Computed values

Task: estimate the HSE06 result for orthorhombic FeCo2Ni5 (space group Cmmm).
Answer: net spin moment 1.36 μB per atom

Q: What does HISS give for As substituting for C in a sheet of CoC4N2H4Cl2 (1 in 8) (remark: doubtful: the run may have ended in a false, metastable or unconverged electronic or spin state)?
A: The IP is 5.16 eV.

Task: estimate the LDA result for orthorhombic V3C2 (space group Cmcm).
Answer: DOS within ~0.4 eV of EF 0.513 states/eV per atom

Task: estimate the r2SCAN result for TaNb3P4 (space group Cm).
Answer: cell volume per atom 15.4 Å³/atom

Q: What does r2SCAN give for monoclinic CdHgZnS3(100) (space group P21) (6.0 Å film)?
A: The electron affinity (EA) is 3.71 eV.

Task: estimate the r2SCAN result for the Vac_C^0 defect (next to 2 Ti, 3 V and 1 Zr) in triclinic ZrTi2V3C6 (space group P-1) (24-atom cell, from the pure elements).
Answer: formation energy 0.41 eV

Q: What does PBEsol give for the Mn_Nb defect in cubic Nb3Ir (space group Pm-3n) (1 in 24) (remark: doubtful)?
A: The M_tot per cell is 1.967 μB.

Task: estimate the HSE06+D3(BJ) result for rhombohedral Pt3PdSe8 (space group R-3m) (remark: doubtful).
Answer: calculated minimum direct band gap 0.739 eV